First-principles data

## monoclinic CdCu$_2$SiSe$_2$S$_2$ (space group #5), Cu vacancy diffusion, ion charge: 1, path: the easiest
r2SCAN on a learned potential's paths results
migration barrier: 0.86 eV

## tetragonal barium selenide (BaSe$_3$) (space group #113), Cl-for-Se substitution (Cl$_{Se}$), site 4e at 0.19 0.69 0.48
r2SCAN+rVV10 with HSE06 band edges results
(0/-) charge transition level above the VBM: 1.06 eV
(0/-) charge transition level below the CBM: 0.85 eV

## (1 1 0)-oriented tetragonal GaAgGeO$_4$ surface (space group #82), terminated by O over AgGa, from the bulk band edges
HSE06 hybrid DFT results
EA: 5.1 eV

## (0 0 1)-oriented monoclinic Ba-Zn compound BaZn$_2$ surface (space group #15), terminated by Zn over Ba
r2SCAN meta-GGA results
mean in-plane tensile surface stress: 0.8 N/m